Formula; Space group; System; Functional; Result; experiment
Al3Ru; P63/mmc, No. 194; -; vdW-DF3-opt2; N(E) within ~0.2 eV of E_F 0.258 states/eV per atom; -
Cu5V; Cmmm, No. 65; -; DFT-PBEsol; E_form 0.15 eV/atom; -
HfCdCu2Se2Te2; Fmm2, No. 42; -; DFT (r2SCAN); effective mass of electrons 0.60 mₑ; -
SnPbTe2; P4/mmm, No. 123; -; DFT (r2SCAN); "c33 120.3 GPa; c44 16.58 GPa; Hill-averaged Poisson ratio 0.233; polycrystalline longitudinal elastic wave velocity v_l 3.356 km s⁻¹; transverse acoustic velocity v_T in polycrystalline form 1.980 km s⁻¹; Debye temperature Θ_D from the average sound velocity 202.4 K"; Pb0.50Sn0.50Te (alloy, NaCl type, Fm-3m): Debye temperature 181.7 K (6.8e+19 carriers per cm³, from elastic constants)
Cd2SnSTeSe; Cmcm; on the lattice of Pb2SnSTeSe; DFT (r2SCAN); N(E) within ~0.4 eV of E_F 0.188 states/eV per atom; -
Cu3AgSr4; Pmm2, No. 25; ε_[100] = -0.5%, uniaxial; DFT-PBEsol; "N(E) within ~0.2 eV of E_F 0.553 states/eV per atom; elastic strain energy 0.076 meV per atom; axial stress under uniaxial loading (tensile positive) -0.143 GPa"; -
Cr2AgScO8; I-4m2, No. 119; -; vdW-DF3-opt2; calculated VBM–CBM gap 0.95 eV; -
Al2TeSe4; C2/m, No. 12; at the lattice parameters of Ga2TeSe4; DD-RSH-CAM; calculated direct gap E_g,dir 2.582 eV; -